Simulation summary

Zn2MoO4(TeO3) (P21, monoclinic) | HSE06 hybrid DFT | theoretical least direct gap 4.80 eV | theoretical band gap with spin-orbit coupling 4.80 eV | theoretical least direct gap with spin-orbit coupling 4.80 eV
BaSrZnTe3 (Pnma, orthorhombic) | r2SCAN+rVV10 | volume 34.1 Å³ per atom
SrEuAg2As2 (P-3m1, trigonal) | HSE06 hybrid DFT | theoretical least direct gap 0.13 eV
Rh2SnSb (Pmc21, orthorhombic) | r2SCAN meta-GGA | states at the Fermi level 0.17 per eV per atom
Y3Co2Si7 (Cmmm, orthorhombic) | r2SCAN meta-GGA | absorption of a small sphere in water (400 to 700 nm) 12 μm²/μm³ | absorption of a small sphere in water (700 to 1350 nm) 5.7 μm²/μm³
MnFeAl2 (Pmmm) | r2SCAN meta-GGA | volume 13.2 Å³ per atom
NiCuIn3 (Imma) | r2SCAN meta-GGA | volume 18.4 Å³ per atom
KIn2F8 (C2/m, monoclinic) | HSE06 hybrid DFT | sizes of the largest moments within atomic spheres (F) 0.48 μB
C32H32ClN4O4Ru2 (I-4) | r2SCAN+rVV10 | theoretical band gap 1.31 eV
SrAg6O4 (Pnna, orthorhombic) | r2SCAN meta-GGA | energy above hull 2 meV/atom | cohesive energy 3.47 eV/atom | density 7.33 g/cm³
Ba2NpRuO6 (Fm-3m) | r2SCAN+U | site moments (Np) 2.43 μB | site moments (Ru) -1.05 μB | site moments (O) -0.08 μB
Ba3BiAs (P21/c, monoclinic) | r2SCAN+SOC | valence spin splitting 0.00 meV | valence spin splitting coefficient α 0.00 eV Å | conduction spin splitting 0.00 meV | conduction spin splitting coefficient α 0.00 eV Å
ZrTiSbP (P63mc, hexagonal) | r2SCAN meta-GGA | mean Bader charge (Zr) 1.57 e | mean Bader charge (Ti) 1.40 e | mean Bader charge (Sb) -1.16 e | mean Bader charge (P) -1.82 e
KNp3O9 (Pm, monoclinic) | r2SCAN meta-GGA | energy above hull 56 meV/atom | cohesive energy 6.01 eV/atom | density 6.42 g/cm³ | formation energy with spin-orbit coupling -3.027 eV/atom
C6H6AgBF4N4 (Pc, monoclinic) | HSE06 hybrid DFT | theoretical least direct gap 4.59 eV | theoretical band gap with spin-orbit coupling 4.58 eV
Sc7Ir2Te2 (Imm2, orthorhombic) | r2SCAN meta-GGA | volume 22.1 Å³ per atom